Relaxed structures from a DFT study of one impact of a neutral 5 eV Cl atom on bare W(110); incident along the normal, on a line that passes 0.87 Å from W at the top and 0.84 Å from W 2.1 Å below the top

They can include metastable forms, forms that only their symmetry keeps from distorting, and reference structures, such as a clean host or a free molecule. Many lattices were held, and may come from another functional. Learned potentials proposed many of the starting structures, and made any amorphous part.

A slab after an impact (1 Cl and 130 W atoms), relaxed in r2SCAN with the first 26 atoms held:
131
Lattice="8.5786 -10.7839 0 13.821 4.044 0 0 0 22.9" pbc="T T F"
W 10.008 -10.11 2
W 7.626 -8.762 2
W 12.868 -8.762 2
W 10.485 -7.414 2
W 15.727 -7.414 2
W 8.102 -6.066 2
W 13.345 -6.066 2
W 18.587 -6.066 2
W 5.719 -4.718 2
W 10.962 -4.718 2
W 16.204 -4.718 2
W 3.336 -3.37 2
W 8.579 -3.37 2
W 13.821 -3.37 2
W 19.064 -3.37 2
W 6.196 -2.022 2
W 11.438 -2.022 2
W 16.681 -2.022 2
W 3.813 -0.674 2
W 9.055 -0.674 2
W 14.298 -0.674 2
W 6.672 0.674 2
W 11.915 0.674 2
W 9.532 2.022 2
W 14.774 2.022 2
W 12.391 3.37 2
W 17.156 -6.741 4.149
W 4.289 -5.392 4.149
W 14.771 -5.392 4.149
W 20.017 -5.39 4.15
W 17.631 -4.045 4.149
W 4.765 -2.697 4.149
W 12.865 -1.351 4.15
W 2.384 -1.347 4.148
W 0 0.001 4.15
W 5.243 0 4.15
W 10.485 0 4.149
W 8.103 1.346 4.149
W 13.345 1.348 4.147
W 10.961 2.695 4.149
W 11.438 -9.435 4.152
W 9.055 -8.088 4.15
W 14.297 -8.088 4.15
W 6.671 -6.739 4.153
W 11.913 -6.74 4.151
W 9.53 -5.391 4.155
W 7.149 -4.046 4.152
W 12.39 -4.045 4.153
W 10.007 -2.699 4.151
W 15.249 -2.694 4.151
W 7.625 -1.349 4.152
W 15.727 -0.002 4.15
W 10.008 -10.108 6.394
W 7.624 -8.763 6.391
W 12.864 -8.763 6.393
W 10.483 -7.413 6.398
W 15.726 -7.416 6.391
W 8.106 -6.067 6.403
W 13.345 -6.067 6.393
W 18.585 -6.067 6.392
W 5.717 -4.718 6.393
W 10.961 -4.72 6.402
W 16.202 -4.718 6.393
W 3.338 -3.371 6.39
W 8.579 -3.373 6.404
W 13.818 -3.371 6.394
W 19.062 -3.367 6.394
W 6.197 -2.025 6.393
W 11.436 -2.023 6.391
W 16.679 -2.024 6.39
W 3.814 -0.676 6.389
W 9.057 -0.68 6.394
W 14.296 -0.674 6.392
W 6.672 0.674 6.391
W 11.915 0.673 6.389
W 9.53 2.021 6.389
W 14.775 2.022 6.389
W 12.39 3.369 6.389
W 11.439 -9.438 8.633
W 9.052 -8.086 8.644
W 14.298 -8.088 8.636
W 6.665 -6.756 8.631
W 11.913 -6.74 8.643
W 17.159 -6.74 8.632
W 4.287 -5.39 8.641
W 14.772 -5.399 8.634
W 20.018 -5.394 8.632
W 17.628 -4.051 8.632
W 12.403 -4.048 8.629
W 4.771 -2.692 8.631
W 15.257 -2.694 8.639
W 2.382 -1.348 8.629
W 7.631 -1.348 8.633
W 12.868 -1.346 8.636
W 5.241 -0.002 8.634
W 10.486 0.002 8.629
W 15.729 0.001 8.633
W 8.099 1.343 8.631
W 13.345 1.347 8.631
W 10.96 2.691 8.632
W 13.82 4.04 8.633
W 9.529 -5.393 8.664
W 7.151 -4.055 8.651
W 10.015 -2.703 8.656
W 10.003 -10.124 10.787
W 7.637 -8.754 10.787
W 12.879 -8.774 10.788
W 10.509 -7.459 10.79
W 15.737 -7.413 10.782
W 8.103 -6.112 10.832
W 13.33 -6.069 10.8
W 18.59 -6.059 10.777
W 11.012 -4.763 10.842
W 5.699 -4.72 10.763
W 16.203 -4.736 10.794
W 3.327 -3.35 10.793
W 13.812 -3.381 10.775
W 19.073 -3.375 10.782
W 8.541 -3.296 10.816
W 6.202 -2.023 10.792
W 11.459 -1.994 10.777
W 16.672 -2.026 10.777
W 3.802 -0.684 10.782
W 9.077 -0.675 10.794
W 14.302 -0.669 10.79
W 6.675 0.668 10.781
W 11.915 0.685 10.787
W 9.531 2.025 10.782
W 14.771 2.008 10.786
W 12.39 3.358 10.788
Cl 9.24 -4.717 12.703
